Compound & Space group & Functional & Result \\
\hline
Na$_{4}$RuO$_{4}$ & I4/m, no. 87 & DFT-r2SCAN & calculated density 3.48 g/cc; cohesive energy 3.79 eV/atom \\
CrAgIn$_{8}$ & P4mm, no. 99 & DFT-r2SCAN & volume 24 Å^3/atom \\
Mn$_{6}$SiB$_{2}$ & Immm, no. 71 & r2SCAN+DMFT at 600 K with a fixed double counting, paramagnetic & band gap of the paramagnetic state from DMFT 0.0 eV; largest equal-time local moment ⟨m_z²⟩^(1/2) from dynamical mean-field theory (DMFT) 2.38 Bohr magnetons; maximum persistent local moment μ$_{loc}$ (one Cartesian component, paramagnetic DMFT) 1.44 Bohr magnetons \\
Nb$_{3}$N$_{2}$ & R-3c, no. 167 & DFT-PBEsol & E$_{f}$ -1.2 eV/atom \\